Calculated properties

Q: What does r²SCAN give for substitutional Pt on the Zr site in amorphous Ru$_{50}$Zr$_{50}$ (mean value over the sites sampled) (remark: this method missed its lab check; a learned potential made the glass; some hops end in hardly any well; only 1 site gave a value; sites were chosen for an easy hop of the host's atom)?
A: The vacancy-mechanism activation energy referenced to Zr self-diffusion, ΔE$_{m}$ − E$_{b}$ with E$_{b}$ positive for attraction is 0.07 eV.

Task: estimate the RPBE on r²SCAN geometries result for Hf on Zr's site in amorphous Cu50Zr50 (mean over sites) (remark: the same calculation in r2SCAN missed its lab check; a learned potential made the glass; only 1 site gave a value; sites were chosen for an easy hop of the host's atom).
Answer: vacancy-mechanism activation energy referenced to Zr self-diffusion, ΔE$_{m}$ − E$_{b}$ with E$_{b}$ positive for attraction 0.19 eV